Computed values

hydroxylated m-HfO2(-111) (2.3 terminal OH nm⁻², 2.3 bridging OH nm⁻²), reaction O-Hf(NEtMe)3* → O-Hf(NEtMe)(NMeCHMe)* + HNEtMe (hydrogen transfer between ligands; following O-H* + Hf(NEtMe)4 → O-Hf(NEtMe)3* + HNEtMe; the grafted Hf is bonded to two O of the surface), lateral cell area of 1.31 nm² by r2SCAN+rVV10 -> ZPE correction to E_a (initial state of the path as reference) -0.13 eV, ΔZPE of reaction (to separated products) 0.01 eV
clean (001) surface of silicon with 2×1 periodicity, reaction BH3(g) → BH2* + H* (dissociative adsorption) at the two atoms of one dimer (bare Si and bare Si), lateral cell area of 2.36 nm² by r2SCAN+rVV10 -> zero-point vibrational contribution to the activation energy out of the adsorbed precursor state -0.05 eV, ZPE correction to the transition state energy, referenced to the separated reactants 0.06 eV, ZPE shift of the initial-state adsorption energy (before reaction) 0.10 eV, zero-point vibrational energy (ZPVE) correction to the reaction energy of the product relative to the separated reactants 0.07 eV
clean Rh(111), etch step SF6(g) → 3 F (each on 1 Rh) + SF3 (near the surface, with no covalent bond to it), where the SF3 is held as a cation (SF6 breaking its S-F bond), A = 0.99 nm² per surface cell by r2SCAN+rVV10 (remark: r2SCAN+rVV10's magnetism here may be an artefact) -> ZPE correction to E_a (from the adsorbed state) -0.16 eV, ZPE correction to the transition-state energy (vs. separated reactants) -0.16 eV, zero-point energy change upon adsorption prior to reaction 0 eV, zero-point vibrational energy correction to the reaction energy, separated reactants to product -0.16 eV
H-terminated Si0.75Ge0.25(001)-(2×1) apart from the reaction site, reaction SiH2Cl2(g) → SiH2Cl* + Cl* (dissociative adsorption) at the two atoms of one dimer (bare Si and bare Si), lateral cell area of 2.41 nm² by r2SCAN+rVV10 (remark: one random arrangement of the alloy) -> zero-point vibrational contribution to the activation energy out of the adsorbed precursor state -0.01 eV, ZPE correction to the transition state energy, referenced to the separated reactants 0.00 eV, ZPE shift of the initial-state adsorption energy (before reaction) 0.01 eV, zero-point vibrational energy (ZPVE) correction to the reaction energy of the product relative to the separated reactants 0.02 eV
hydroxylated α-Al2O3(0001) with 15.3 bridging OH/nm², reaction O-H* + Hf(MeCp)2Me(OMe) → O-Hf(MeCp)2(OMe)* + CH4 (first ligand exchange), lateral cell area of 1.37 nm² by r2SCAN+rVV10 -> zero-point vibrational contribution to the activation energy out of the adsorbed precursor state -0.13 eV, ZPE correction to the transition state energy, referenced to the separated reactants -0.12 eV, ZPE shift of the initial-state adsorption energy (before reaction) 0.02 eV, ΔE_ZPE of the overall reaction, from separated reactants to separated products -0.09 eV
monoclinic ZrO2(001) with a bridging hydroxyl coverage of 7.5 OH/nm², reaction O-HfCl3* + H2O → O-HfCl2(OH)* + HCl (co-reactant's ligand exchange; following O-H* + HfCl4 → O-HfCl3* + HCl; the grafted Hf is bonded to two O and one OH of the surface), lateral cell area of 1.07 nm² by r2SCAN+rVV10 (remark: other bonds change too) -> zero-point vibrational contribution to the activation energy out of the adsorbed precursor state -0.07 eV, ZPE correction to the transition state energy, referenced to the separated reactants 0.06 eV, ΔE_ZPE of the overall reaction, from separated reactants to separated products -0.07 eV
clean Si(001)-2×1, reaction SiH2Cl2(g) → SiHCl2* + H* (dissociative adsorption; SiHCl2 goes to the As atom and H to the Si atom) at the two atoms of one dimer (bare Si and bare As), 2.36 nm² cell by r2SCAN+rVV10 -> zero-point vibrational contribution to the activation energy out of the adsorbed precursor state -0.03 eV, ZPE correction to the transition state energy, referenced to the separated reactants -0.02 eV, ZPE shift of the initial-state adsorption energy (before reaction) 0.01 eV, zero-point vibrational energy (ZPVE) correction to the reaction energy of the product relative to the separated reactants 0.02 eV
clean Si0.5Ge0.5(001) 2x1, reaction SiH3CH3(g) → SiH2CH3* + H* (dissociative adsorption) at the two atoms of one dimer (bare Si and bare Si), lateral cell area of 2.46 nm² by r2SCAN+rVV10 (remark: one random arrangement of the alloy) -> zero-point vibrational contribution to the activation energy out of the adsorbed precursor state -0.02 eV, ZPE correction to the transition state energy, referenced to the separated reactants 0.00 eV, ZPE shift of the initial-state adsorption energy (before reaction) 0.02 eV, zero-point vibrational energy (ZPVE) correction to the reaction energy of the product relative to the separated reactants 0.04 eV
clean c(4×4)α-reconstructed GaAs(001) surface, reaction SiH4(g) → SiH3* + H* (dissociative adsorption; SiH3 goes to the As atom and H to the Ga atom) at the two atoms of one dimer (bare Ga and bare As), for the centre dimer of a block in a cell of 1.28 nm² by r2SCAN+rVV10 -> zero-point vibrational contribution to the activation energy out of the adsorbed precursor state -0.04 eV, ZPE correction to the transition state energy, referenced to the separated reactants 0.00 eV, ZPE shift of the initial-state adsorption energy (before reaction) 0.04 eV, zero-point vibrational energy (ZPVE) correction to the reaction energy of the product relative to the separated reactants 0.02 eV
clean AlN (10-10), reaction NH3(g) → NH2* + H* (dissociative adsorption; NH2 goes to the Al atom and H to the N atom) at two top atoms that surface each other across a trough (bare Al and bare N), lateral cell area of 1.23 nm² by r2SCAN+rVV10 -> zero-point vibrational contribution to the activation energy out of the adsorbed precursor state -0.14 eV, ZPE correction to the transition state energy, referenced to the separated reactants -0.03 eV, ZPE shift of the initial-state adsorption energy (before reaction) 0.11 eV, zero-point vibrational energy (ZPVE) correction to the reaction energy of the product relative to the separated reactants 0.04 eV
bare wurtzite ZnO(10-10), reaction MoO2Cl2 → MoO2Cl* + Cl* (dissociative adsorption), 1.34 nm² cell by r2SCAN+rVV10 -> zero-point vibrational contribution to the activation energy out of the adsorbed precursor state 0.00 eV, ZPE correction to the transition state energy, referenced to the separated reactants 0.02 eV, ZPE shift of the initial-state adsorption energy (before reaction) 0.02 eV, zero-point vibrational energy (ZPVE) correction to the reaction energy of the product relative to the separated reactants 0.03 eV
β-Si3N4(0001) with 6.0 NH2 and 6.0 NH per nm², etch step (*N)2SiF2 + H2(g) → (*N)SiHF2 + *NH (H2 breaking the Si-N back bond; once the site has reacted with 1 HF; the site also has a dative bond to *NH2), 1.50 nm² cell by r2SCAN+rVV10 -> ZPE correction to E_a (from the adsorbed state) 0.08 eV, ZPE correction to the transition-state energy (vs. separated reactants) 0.15 eV, zero-point energy change upon adsorption prior to reaction 0.07 eV
NiAl(110) with a terrace Br coverage of 1.1 nm⁻², etch step *AlBr + *Br → AlBr2(g) (the Al is an adatom, and takes Br from the terrace), A = 0.92 nm² per surface cell by r2SCAN+rVV10 -> zero-point vibrational energy correction to the activation barrier -0.01 eV
clean Mo(110), reaction OMe* → O* + CH3* (ligand's decomposition on a metal; following MeOH → OMe* + H), lateral cell area of 1.12 nm² by r2SCAN+rVV10 (remark: a structure isn't fully relaxed) -> ZPVE correction to the activation barrier -0.13 eV
clean Ge(001)-2×1, reaction Ge2H6(g) → Ge2H5* + H* (dissociative adsorption) at neighbouring atoms of two dimers in one row (bare Ge and bare Ge), 2.56 nm² cell by r2SCAN+rVV10 -> zero-point vibrational contribution to the activation energy out of the adsorbed precursor state -0.07 eV, ZPE correction to the transition state energy, referenced to the separated reactants -0.07 eV, ZPE shift of the initial-state adsorption energy (before reaction) 0.00 eV, zero-point vibrational energy (ZPVE) correction to the reaction energy of the product relative to the separated reactants 0.00 eV
α-cristobalite SiO2(101) with 4.9 single silanols per nm², etch step (*O)3SiF + H2S(g) → (*O)2SiF(SH) + *OH (H2S breaking the Si-O back bond), 1.63 nm² cell by r2SCAN+rVV10 -> barrier ZPE correction (referenced to the adsorbed initial state) -0.03 eV, zero-point energy correction to the TS energy with respect to the isolated reactants 0.03 eV, zero-point energy term in the adsorption energy of the pre-reaction complex 0.06 eV, change in zero-point energy from the separated reactants to the product 0.13 eV
amorphous InGaZnO4 with a surface OH concentration of 6.9 per nm², reaction O-H* + WF6 → O-WF5* + HF (first ligand exchange), lateral cell area of 1.16 nm² by r2SCAN+rVV10 (remark: one patch of a glass that a learned potential made; other bonds change too) -> zero-point vibrational contribution to the activation energy out of the adsorbed precursor state -0.06 eV, ZPE correction to the transition state energy, referenced to the separated reactants 0.02 eV, ZPE shift of the initial-state adsorption energy (before reaction) 0.07 eV, ΔE_ZPE of the overall reaction, from separated reactants to separated products -0.07 eV
fluorinated anatase TiO2(101), with 5.2 terminal F and 5.2 bridging F per nm², etch step *TiF2 + *O + HF(g) + HF(g) → *TiF2-F + *O-H + HF(g) (HF splitting its H-F bond over TiF2 and O, with a second HF as the proton's relay), 1.16 nm² cell by r2SCAN+rVV10 -> barrier ZPE correction (referenced to the adsorbed initial state) -0.08 eV, zero-point energy correction to the TS energy with respect to the isolated reactants 0.08 eV, zero-point vibrational energy (ZPVE) correction to the coadsorption energy of the two unreacted molecules 0.16 eV, ZPE contribution to the overall reaction energy (reactants and products both separated) 0.13 eV
GaN(10-10), with one OH on each top Ga and one H on each top N, etch step *Ga + *OH + HCl(g) + H2O(g) → *Ga-Cl + H2O(g) + H2O(g) (HCl turning OH into H2O, with H2O as the proton's relay), 0.99 nm² cell by r2SCAN+rVV10 -> zero-point correction to the activation barrier (from an intermediate) 0.01 eV, zero-point energy correction to the TS energy with respect to the isolated reactants 0.23 eV, zero-point vibrational energy (ZPVE) correction to the coadsorption energy of the two unreacted molecules 0.15 eV, ZPE contribution to the overall reaction energy (reactants and products both separated) 0.05 eV
4H-SiC(0001), with one OH on each top Si atom, reaction O-H* + MoO2Cl2 → O-MoO2Cl* + HCl (first ligand exchange), lateral cell area of 0.98 nm² by r2SCAN+rVV10 (remark: on the hexagonally stacked one of this polytype's two terraces) -> zero-point vibrational contribution to the activation energy out of the adsorbed precursor state -0.06 eV, ZPE correction to the transition state energy, referenced to the separated reactants -0.04 eV, ZPE shift of the initial-state adsorption energy (before reaction) 0.02 eV, ΔE_ZPE of the overall reaction, from separated reactants to separated products -0.13 eV
H-terminated InP(001)-(2×2), reaction Si2H6(g) + H* → SiH3* + SiH4(g) (exchange with a surface group; the molecule's Si atom bonds to the surface group's H atom, and the rest of the molecule stays on the surface) at a surface P atom, one H on each dimer, 1.39 nm² cell by r2SCAN+rVV10 -> ZPVE correction to ΔE‡ referenced to the adsorbed reactants -0.09 eV, ZPE correction to the TS energy (relative to separated reactants) -0.07 eV, ZPE(adsorbed pre-reaction complex) − ZPE(separated reactants) 0.02 eV, zero-point contribution to the reaction energy, with reactants and products each at infinite separation -0.02 eV
Pt(111) with its terrace covered by 8.4 F per nm², etch step *PtF4 + *F → PtF5(g) (the Pt is an adatom, and takes F from the terrace), A = 1.07 nm² per surface cell by r2SCAN+rVV10 (remark: its electronic state is in doubt) -> zero-point vibrational energy correction to the activation barrier -0.01 eV
biaxially strained (−1.5%) clean Si(001)-(2×1), reaction In (second layer) + Si (top layer) → In (top layer) + Si (second layer) (direct exchange between the top two layers; the two bonded atoms swap places directly, with no adatom or vacancy to help), lateral cell area of 2.29 nm² by r2SCAN+rVV10 (remark: the surface rearranged as it relaxed) -> ZPVE correction to the activation barrier -0.04 eV
clean GaP (110), reaction Be (adatom) + Ga (top layer) → Be (top layer) + Ga (adatom) (an adatom's exchange into the top layer), lateral cell area of 1.25 nm² by r2SCAN+rVV10 -> zero-point correction to the activation barrier (from an intermediate) -0.02 eV, ΔE_ZPE of the reaction 0.01 eV